Calculated properties

crystal  system  functional  remark  result
amorphous In-Ga-Zn-O (In:Ga:Zn = 1:1:4)  Zn atom (bonded to 4 O; 2.51 Å from the defect) at an O vacancy with one H 4.2 Å away (charge -1; as H on metal; the missing O was bonded to 4 Zn; the metals nearest to the vacant site are Zn at 1.5 Å, Zn at 1.7 Å, In at 2.1 Å, Zn at 2.7 Å and Zn at 3.3 Å)  HSE06 on r2SCAN geometries  such values missed their lab check; a learned potential made the glass; it may ionize in a larger cell; metals trap two of the electrons, and in HSE06 such forms are almost never as stable as charge +1  ⁶⁷Zn NQCC (C_Q) 22.2 MHz
amorphous In-Zn oxide (In:Zn = 1:1)  Zn atom (bonded to 4 O and 1 H; to 4 O without the defect; 2.19 Å from the defect) at interstitial H (charge -1; as H on metal; nearest metals Zn at 1.6 Å, In at 1.9 Å, Zn at 2.2 Å, In at 3.2 Å and In at 3.2 Å)  HSE06 on r2SCAN geometries  such values missed their lab check; a learned potential made the glass; usually not the lowest form at this charge  ⁶⁷Zn NQCC (C_Q) -14.5 MHz
amorphous In-Zn mixed oxide with a molar In-to-Zn ratio of 1:5  Zn atom (bonded to 4 O; 2.50 Å from the defect) at an O vacancy holding two H (charge +2; as one H on metal and a hydroxyl; the missing O was bonded to 2 In and 2 Zn; nearest metals Zn at 1.8 Å, In at 2.4 Å, In at 2.4 Å, Zn at 2.8 Å and Zn at 3.6 Å)  HSE06 on r2SCAN geometries  such values missed their lab check; a learned potential made the glass; the sign means little, as η is near 1  ⁶⁷Zn NQCC (C_Q) -21.0 MHz
amorphous In-Zn mixed oxide with a molar In-to-Zn ratio of 1:2  Zn atom (with a share of the trapped electrons; neighbours O at 1.94, 1.97 and 2.07 Å; nearest metal Zn at 2.51 Å; 1.54 Å from the defect) at an O vacancy (charge 0; the missing O was bonded to 2 In and 2 Zn; nearest metals Zn at 1.5 Å, Zn at 1.6 Å, In at 2.3 Å, In at 2.6 Å and Zn at 2.9 Å)  LAK on r2SCAN geometries  such values missed their lab check; a learned potential made the glass; the sign means little, as η is near 1  ⁶⁷Zn NQCC (C_Q) 15.4 MHz; asymmetry parameter of the nuclear quadrupole interaction 0.89
amorphous In-Zn oxide (In:Zn = 1:3)  Zn atom (bonded to 4 O; 2.43 Å from the defect) at an O vacancy holding two H (charge +2; as one H on metal and a hydroxyl; the missing O was bonded to 1 In and 3 Zn; nearest metals In at 1.9 Å, Zn at 2.2 Å, Zn at 2.2 Å, Zn at 2.3 Å and In at 3.3 Å)  LAK on r2SCAN geometries  such values missed their lab check; a learned potential made the glass  ⁶⁷Zn NQCC (C_Q) -18.6 MHz
amorphous In-Ga-Zn-O (In:Ga:Zn = 1:3:2)  Zn atom (bonded to 3 O and 1 H; to 4 O without the defect; 1.82 Å from the defect) at an O vacancy with one H 2.2 Å away (charge -1; as H on metal; the missing O was bonded to 3 Ga; the metals nearest to the vacant site are Ga at 1.6 Å, Ga at 1.6 Å, Ga at 2.5 Å, Ga at 3.2 Å and Ga at 3.3 Å)  r2SCAN  such values missed their lab check; a learned potential made the glass; metals trap two of the electrons, and in HSE06 such forms are almost never as stable as charge +1  ⁶⁷Zn NQCC (C_Q) 28.1 MHz; asymmetry parameter of the nuclear quadrupole interaction 0.21
amorphous Ga-Zn mixed oxide with a molar Ga-to-Zn ratio of 5:1  Zn atom (bonded to 5 O at 1.95 to 2.49 Å), pristine, quenched model 8  r2SCAN with semicore states  such values missed their lab check; a learned potential made the glass; the sign means little, as η is near 1  ⁶⁷Zn NQCC (C_Q) 17.8 MHz
amorphous Ga-Zn oxide (Ga:Zn = 1:2)  Zn atom (bonded to 4 O; 3.60 Å from the defect) at interstitial H (charge +1; as a hydroxyl; nearest metals Zn at 2.5 Å, Ga at 2.5 Å, Zn at 2.6 Å, Zn at 2.9 Å and Zn at 3.1 Å)  LAK on r2SCAN geometries  such values missed their lab check; a learned potential made the glass  ⁶⁷Zn NQCC (C_Q) 17.9 MHz
amorphous In-Ga-Zn-O (In:Ga:Zn = 1:1:2)  Zn atom (bonded to 4 O at 1.92 to 2.10 Å), pristine, quenched model 7  r2SCAN with semicore states  such values missed their lab check; a learned potential made the glass  ⁶⁷Zn NQCC (C_Q) 19.1 MHz
amorphous In-Ga-Zn-O (In:Ga:Zn = 2:1:3)  Zn atom (bonded to 5 O; 3.32 Å from the defect) at two interstitial H from a split H2 (charge 0; as one H on metal and a hydroxyl; the metals nearest to either H are Zn at 1.7 Å, Zn at 1.8 Å, Zn at 2.2 Å, In at 2.6 Å and In at 2.8 Å)  HSE06 on r2SCAN geometries  such values missed their lab check; a learned potential made the glass  ⁶⁷Zn NQCC (C_Q) -20.0 MHz
amorphous Ga-Zn mixed oxide with a molar Ga-to-Zn ratio of 1:5  Zn atom (bonded to 4 O at 1.93 to 2.09 Å), pristine, quenched model 7  LAK on r2SCAN geometries  such values missed their lab check; a learned potential made the glass  ⁶⁷Zn NQCC (C_Q) -18.4 MHz
amorphous In-Ga-Zn oxide (In:Ga:Zn = 1:3:6)  Zn atom (bonded to 5 O; to 4 O without the defect; 2.64 Å from the defect) at interstitial H (charge -1; as a hydroxyl; nearest metals Zn at 2.3 Å, Zn at 2.4 Å, Ga at 2.6 Å, Zn at 2.6 Å and In at 3.0 Å)  LAK on r2SCAN geometries  such values missed their lab check; a learned potential made the glass; metals trap two of the electrons, and in HSE06 such forms are almost never as stable as charge +1; includes a lasting rearrangement of the glass  ⁶⁷Zn NQCC (C_Q) 33.2 MHz
amorphous In-Ga-Zn-O (In:Ga:Zn = 2:1:2)  Zn atom (bonded to 4 O; 3.71 Å from the defect) at an O vacancy holding one H (charge +1; as H on metal; the missing O was bonded to 3 In and 1 Zn; nearest metals In at 1.8 Å, Zn at 2.0 Å, In at 2.2 Å, Ga at 3.5 Å and Zn at 3.7 Å)  r2SCAN  such values missed their lab check; a learned potential made the glass; includes a lasting rearrangement of the glass  ⁶⁷Zn NQCC (C_Q) 24.8 MHz; asymmetry parameter of the nuclear quadrupole interaction 0.14
amorphous In-Ga-Zn-O (In:Ga:Zn = 1:2:1)  Zn atom (bonded to 4 O; 2.60 Å from the defect) at interstitial H (charge -1; as H on metal; nearest metals Ga at 1.6 Å, Zn at 2.6 Å, Ga at 2.8 Å, Zn at 2.9 Å and In at 3.0 Å)  r2SCAN  such values missed their lab check; a learned potential made the glass; usually not the lowest form at this charge; includes a lasting rearrangement of the glass  ⁶⁷Zn NQCC (C_Q) -13.8 MHz; asymmetry parameter of the nuclear quadrupole interaction 0.49
amorphous In-Ga-Zn-O (In:Ga:Zn = 2:3:1)  Zn atom (bonded to 4 O; 3.38 Å from the defect) at an O vacancy holding one H (charge -1; as H on metal; the missing O was bonded to 2 In and 2 Ga; nearest metals In at 1.6 Å, In at 2.1 Å, Ga at 2.2 Å, Ga at 2.3 Å and Zn at 3.4 Å)  LAK on r2SCAN geometries  such values missed their lab check; a learned potential made the glass; metals trap two of the electrons, and in HSE06 such forms are almost never as stable as charge +1  ⁶⁷Zn NQCC (C_Q) 25.3 MHz
amorphous Ga-Zn oxide (Ga:Zn = 1:1)  Zn atom (bonded to 4 O; 3.11 Å from the defect) at an O vacancy with one H 3.9 Å away (charge -1; as H on metal; the missing O was bonded to 3 Ga; the metals nearest to the vacant site are Ga at 1.3 Å, Ga at 1.5 Å, Zn at 1.8 Å, Zn at 3.2 Å and Zn at 3.3 Å)  LAK on r2SCAN geometries  such values missed their lab check; a learned potential made the glass; metals trap two of the electrons  ⁶⁷Zn NQCC (C_Q) 20.8 MHz
amorphous Ga-Zn mixed oxide with a molar Ga-to-Zn ratio of 2:1  Zn atom (bonded to 5 O; 3.75 Å from the defect) at interstitial H (charge -1; as H on metal; nearest metals Ga at 1.7 Å, Ga at 1.8 Å, Zn at 2.7 Å, Zn at 3.0 Å and Ga at 3.1 Å)  HSE06 on r2SCAN geometries  such values missed their lab check; a learned potential made the glass; usually not the lowest form at this charge  ⁶⁷Zn NQCC (C_Q) -12.9 MHz
amorphous In-Ga-Zn-O (In:Ga:Zn = 5:1:3)  Zn atom (bonded to 4 O; 2.76 Å from the defect) at an O vacancy (charge +2; the missing O was bonded to 2 In and 2 Zn; nearest metals In at 2.1 Å, Zn at 2.2 Å, In at 2.6 Å, Zn at 2.8 Å and In at 3.4 Å)  HSE06 on r2SCAN geometries  such values missed their lab check; a learned potential made the glass; the sign means little, as η is near 1  ⁶⁷Zn NQCC (C_Q) 17.8 MHz
amorphous In-Ga-Zn-O (In:Ga:Zn = 5:1:6)  Zn atom (bonded to 4 O; to 5 O without the defect; 2.78 Å from the defect) at an O vacancy holding one H (charge -1; as H on metal; the missing O was bonded to 3 In and 1 Zn; nearest metals Zn at 1.7 Å, In at 1.9 Å, In at 2.7 Å, Zn at 3.1 Å and In at 3.2 Å)  HSE06 on r2SCAN geometries  such values missed their lab check; a learned potential made the glass; metals trap two of the electrons, and in HSE06 such forms are almost never as stable as charge +1  ⁶⁷Zn NQCC (C_Q) 49.6 MHz
amorphous In-Zn mixed oxide with a molar In-to-Zn ratio of 5:1  Zn atom (bonded to 4 O; 3.61 Å from the defect) at interstitial H (charge -1; as H on metal; nearest metals In at 1.9 Å, In at 1.9 Å, In at 3.2 Å, In at 3.2 Å and In at 3.5 Å)  HSE06 on r2SCAN geometries  such values missed their lab check; a learned potential made the glass; usually not the lowest form at this charge; includes a lasting rearrangement of the glass; the sign means little, as η is near 1  ⁶⁷Zn NQCC (C_Q) -17.4 MHz
amorphous In-Ga-Zn-O (In:Ga:Zn = 3:2:1)  Zn atom (bonded to 5 O; 3.54 Å from the defect) at an O vacancy holding one H (charge +1; as H on metal; the missing O was bonded to 1 In and 2 Ga; nearest metals Ga at 1.7 Å, Ga at 2.1 Å, In at 2.5 Å, Ga at 3.0 Å and Zn at 3.6 Å)  r2SCAN  such values missed their lab check; a learned potential made the glass  ⁶⁷Zn NQCC (C_Q) 26.0 MHz; asymmetry parameter of the nuclear quadrupole interaction 0.68
a-InGaZnO4 obtained at a quenching rate of 3 K ps⁻¹  Zn atom (bonded to 4 O; 3.00 Å from the defect) at interstitial H (charge -1; as H on metal; nearest metals Zn at 1.6 Å, Ga at 1.7 Å, Zn at 3.0 Å, Ga at 3.2 Å and In at 3.3 Å)  HSE06 on r2SCAN geometries  such values missed their lab check; a learned potential made the glass; usually not the lowest form at this charge  ⁶⁷Zn NQCC (C_Q) 27.3 MHz
amorphous In-Ga-Zn-O (In:Ga:Zn = 10:1:1)  Zn atom (bonded to 4 O; 3.76 Å from the defect) at an O vacancy holding one H (charge -1; as H on metal; the missing O was bonded to 4 In; nearest metals In at 2.0 Å, In at 2.4 Å, Zn at 2.6 Å, In at 2.8 Å and In at 2.8 Å)  r2SCAN  such values missed their lab check; a learned potential made the glass; it may ionize in a larger cell; metals trap two of the electrons, and in HSE06 such forms are almost never as stable as charge +1; includes a lasting rearrangement of the glass; the sign means little, as η is near 1  ⁶⁷Zn NQCC (C_Q) 6.0 MHz; asymmetry parameter of the nuclear quadrupole interaction 0.98